Calculated properties

Task: estimate the DFT-PBE result for SiSn (R3m, #160).
Answer: formation energy 0.19 eV/atom

Task: estimate the DFT-PBEsol result for K2Na3Br5 (I4/mmm, #139).
Answer: formation energy -1.72 eV/atom